DFT results

B2GP-PLYP-D3(BJ)//ωB97X-D3(BJ) gives dissociative electron ionisation of an isolated WO(NH₂)₂ molecule giving neutral W(NH₂)₂, O⁺ and 2 outgoing electrons (remark: not checked against measurements; a ground state's spin is unsure) a thermodynamic threshold energy at 0 K of 21.95 eV.
r2SCAN ΔSCF on r2SCAN+rVV10 geometries gives a C atom (in CH3Al; bonded to 3 H and Al) of the adsorbed product of the step O-AlMe2* + H → O-AlMe* + CH4 (earlier: AlMe3 monomer binds at O-H and loses Me as CH4) on α-cristobalite SiO₂(101) surface with 4.9 single silanol groups per nm² (coverage 0.61 per nm²) (remark: not checked against measurements; the product may have lower forms) a C 1s photoelectron binding-energy shift ΔEb, taking C bonded to 3 H and Al in gaseous (CH3)3Al as zero of -0.37 eV, an initial-state contribution to ΔEB(C 1s), referenced to the C site with one Al and 3 H neighbors in Al(CH3)3(g) of 0.46 eV and a final-state (screening) part of the C 1s shift (relative to C bonded to 3 H and Al in gaseous AlMe3) of -0.83 eV.
r2SCAN gives Mo diffusion via vacancies in hexagonal Ti₂AlN [P6₃/mmc] (on Al's site, paired with a vacancy of Al) (remark: this method missed its lab check) a diffusion activation energy at constant vacancy concentration of 1.03 eV.
ωB97X-D3(BJ) gives the post-reaction complex for the gas-phase ligand metathesis HfF₄ + TiCl₄ → HfClF₃ + TiCl₃F (singlet) a S − ΣS(free reactants) at 298 K, 1 bar of -141.6 J/(mol K), a d(F–Ti) of the additional bond between the reactants of 2.12 angstrom, a bond order (Mayer) of the additional F···Ti bonding interaction between the reactants of 0.32 and a sum of Hirshfeld charges on the atoms of the first reactant of -0.01 e.
rev-vdW-DF2 gives HCl on Al/Ir-terminated IrAl(110) (remark: this method missed its lab check on binding energies) a ΔG of adsorption at 200 °C and a pressure of 10 Pa, harmonic adsorbate model of 0.68 eV, a ΔG of adsorption at 300 °C and a pressure of 10 Pa, harmonic adsorbate model of 0.88 eV and a ΔG of adsorption at 400 °C and a pressure of 10 Pa, harmonic adsorbate model of 1.07 eV.
ωB97M-V//PBE0-D3(BJ) gives the gas-phase reaction TaF5 + NH3 → TaF4(NH2) + HF (remark: not checked against measurements; the saddle lies below the separated products; the barrier from the reactants' complex may be much higher) a one-step barrier height in enthalpy at 298 K with respect to the free reactants of 43.4 kJ/mol, a single-step activation free energy from separated reactants at 298 K and 1 bar of 85 kJ/mol, a single-step activation free energy from separated reactants at 500 K and 1 bar of 114 kJ/mol and a single-step activation free energy from separated reactants at 700 K and 1 bar of 142 kJ/mol.
scalar-relativistic r2SCAN predicts that a two-atom system of uncharged Zn and Mo in free space (lowest electronic state found, the interaction energy over the bare nuclei's repulsion) (remark: not checked against measurements) has a V(r)/[Z₁Z₂e²/(4πε₀r)] at a separation of 0.7 Å of 0.0224, a V(r)/[Z₁Z₂e²/(4πε₀r)] at a separation of 0.8 Å of 0.0150, a V(r)/[Z₁Z₂e²/(4πε₀r)] at a separation of 0.9 Å of 0.0104, a V(r)/[Z₁Z₂e²/(4πε₀r)] at a separation of 1 Å of 0.00734, a V(r)/[Z₁Z₂e²/(4πε₀r)] at a separation of 1.1 Å of 0.00521 and a V(r)/[Z₁Z₂e²/(4πε₀r)] at a separation of 1.2 Å of 0.00371.
scalar-relativistic r2SCAN predicts that a two-atom system of uncharged Pd and Ag in free space (lowest electronic state found) has an energy of the next electron configuration found above the lowest at 2.2 Å separation of 0.46 eV and an energy of the next electron configuration found above the lowest at 2.4 Å separation of 0.50 eV.
HSE06+rVV10 on r2SCAN+rVV10 geometries gives single Ir atom on free-standing ML 1H-MoTe₂ with one empty Te column (remark: the same calculation in r2SCAN+rVV10 missed its lab check) an E_ads at the most favorable site, referenced to the isolated atom, positive for binding of 6.88 eV, a transition-state energy relative to the isolated atom, for passage through the sheet of -6.76 eV, an energy of the most strongly bound site measured from the adatom state on the pristine sheet of -3.51 eV and a transition-state energy for passing through the sheet, relative to an adatom on the pristine sheet of -3.39 eV.
HSE06 (relaxed in HSE06) predicts that amorphous gallium zinc oxide (Ga:Zn = 1:1 in atomic ratio) with interstitial fluorine (at a site where it rests at charge -1 as a fluoride ion, with F bonded to Ga at 1.88 Å, Zn at 2.15 Å, Fermi level at the conduction band minimum, against ½F2) (remark: a learned potential made the glass; not checked against measurements; one site in one model) has a formation energy at charge -1 of -3.85 eV.
r2SCAN gives an extra Li atom in densified amorphous SiO₂ (charge +1, mean over cells' lowest sites) (remark: this method missed its lab check; the glass is a bond-switching model) a shortest interatomic distance from Li of 1.93 angstrom.
r2SCAN+rVV10 predicts that the reaction Si-CH3 + H2O → Si-OH + CH4 of one molecule with one Si-CH3 bond in organosilicate glass (SiCOH) with one methyl group to each Si (modelled as Si22C22O33H66) (at one 1.84 Å bond picked as typical, with the attacked Si bonded to 3 O and 1 C, and the leaving C to 3 H and 1 Si at angles of 111°, 111° and 111° to the bond, with the molecule beside it, before it reacts) (remark: the glass is a bond-switching model) has a Si(attacked)–C(leaving) distance of 1.84 angstrom, a Si···O separation of the attacked centre and the guest molecule's O of 4.05 angstrom, a distance d(O–H) between the molecule's O and the H being transferred of 0.97 angstrom and an interatomic distance between the departing C and the migrating H of 3.97 angstrom.
r2SCAN predicts that a Ga atom (bonded to 5 O at 1.87 to 2.04 Å) in amorphous phase of InGaZnO₄ (270 K/ps quench) (defect-free, quenched sample 4) (remark: such values missed their lab check; a learned potential made the glass; the sign means little, as η is near 1) has a ⁷¹Ga quadrupole coupling C_Q (eQV_zz/h) of 10.1 MHz and a quadrupolar asymmetry parameter ηQ of 0.90.
r2SCAN-D4//ωB97X-D3(BJ) gives the gas-phase dissociative electron attachment e⁻ + SnCl2(OH)2 → SnCl(OH)2⁻ + Cl (remark: not checked against measurements) a thermodynamic threshold energy at 0 K of 0.28 eV.
r2SCAN+rVV10 predicts that the reaction SiH2Cl2(g) → SiH2Cl* + Cl* (dissociative adsorption; the two halves go to facing atoms of two dimer rows) at whichever two nearby dimer atoms give the lowest path (bare Si and bare Si) on clean strained Si(001)-(2×1), ε∥ = +3.0% (2.51 nm² cell) (remark: this method missed its lab check on barriers; a bare dimer is flat rather than buckled in some state; a barrierless path may exist; on this stretched face a flat dimer may be lower) has a transition-state energy relative to the separated reactants of -0.44 eV and a reverse barrier from an intermediate of 1.86 eV.
LAK on r2SCAN geometries predicts that a Ga atom (bonded to 4 O; 3.86 Å from the defect) at an O vacancy holding two H (charge +2; as one H on metal and a hydroxyl; the missing O was bonded to 1 In, 1 Ga and 1 Zn; nearest metals Ga at 2.1 Å, Zn at 2.5 Å, In at 2.7 Å, Zn at 3.3 Å and Ga at 3.5 Å) in amorphous oxide with a metal composition of In:Ga:Zn = 1:3:6 (remark: such values missed their lab check; a learned potential made the glass) has a ⁷¹Ga quadrupole coupling C_Q (eQV_zz/h) of -18.4 MHz.
r2SCAN+rVV10 predicts that a freestanding (112̄0)-oriented α-Ga₂O₃ (corundum structure, R3̄c) film 4 cation layers thick (indexed on a 5.0 × 5.0 × 13.4 Å cell, bare) (remark: not checked against measurements; it may have no barrier to the lower form; only metastable) has a cation sublattice layer spacing L1–L2 (L1 at the face with the higher vacuum level E_vac) of 2.482 angstrom, a cation sublattice layer spacing L2–L3 (L1 at the face with the higher vacuum level E_vac) of 2.508 angstrom and a cation sublattice layer spacing L3–L4 (L1 at the face with the higher vacuum level E_vac) of 2.578 angstrom.
PBE0-D3(BJ) predicts that the gas-phase reaction Ir(C5Me5)(CO)2 → Ir(CO)2 + C5Me5 has a shortest Ir-C distance to the leaving ligand in the reactant of 2.234 angstrom, a d_max(Ir-C) to the leaving ligand in the reactant of 2.278 angstrom, a cumulative Wiberg-Mayer bond order of the leaving ligand to the remaining fragment of 1.03, a sum of Bader atomic charges over the leaving ligand in the reactant of -0.09 e and a De to unrelaxed fragments of 510 kJ/mol.
HISS + transition-state theory with a kT/h prefactor predicts that oxygen vacancy (V_O) close to the interface between amorphous HfO₂ and amorphous InGa₃Zn₂O₈ (2.0 Å into the amorphous HfO2 from interface 1, total charge +1, reaction: H in the O vacancy → the vacancy + H on a nearby anion) (remark: one path at one site in one model; may include a change elsewhere in the stack; not checked against measurements) has a common logarithm of the forward rate coefficient in s⁻¹, with zero-point correction, at 125 °C of -8.0 and a common logarithm of the forward rate coefficient in s⁻¹, with zero-point correction, at 400 °C of 0.8.
HSE06 on r2SCAN+rVV10 geometries predicts that a substrate-free ZrO₂ film 8 cation layers thick, cut parallel to the (112) plane of the tetragonal P42/nmc crystal (indexed on a 3.6 × 3.6 × 5.2 Å cell, bare) (remark: not checked against measurements; it may have no barrier to the lower form; only metastable) has an E_surf (mean of both faces) of 1.60 J/m2, an energy with respect to the bulk monoclinic (P21/c) phase of 557.7 meV per cation and an absolute vacuum-level difference between the two surfaces of 0.03 eV.
r2SCAN on r2SCAN+rVV10 geometries gives reacted O3 (split into 3 × O (on Ta)) on bare, distorted (100) surface of cubic TaN (coverage 0.65 per nm²) (remark: the thin slab distorts; the surface is metastable, as it has a lower form; other products may be lower) a work function with the adsorbate present of 4.04 eV.
RPBE//rev-vdW-DF2 gives the surface reaction CH₃N(CH)CH₃_ads → N(CH₃)₂_ads + CH_ads on Al₃Ti(110), Al termination (remark: not checked against measurements) a surface reaction energy ΔE, each adsorbate in its own cell of -0.81 eV.
r2SCAN+rVV10//rev-vdW-DF2 predicts that the reaction Al(CH3CH(CH2)CH3)(hfac)* → Al(CH3CH(CH2)CH3)* + hfac* on Al-terminated θ-CuAl2(001) (hfac: hexafluoroacetylacetonate) (remark: this method puts whole depositions too far uphill; the surface itself rearranges) has a surface reaction energy ΔE, each adsorbate in its own cell of 0.56 eV.
r2SCAN with semicore states predicts that an In atom (bonded to 5 O at 2.06 to 2.18 Å) in amorphous oxide with a metal composition of In:Ga:Zn = 3:1:1 (defect-free, quenched sample 1) (remark: such values missed their lab check, which had only other elements; a learned potential made the glass) has a ¹¹⁵In C_Q of -230 MHz.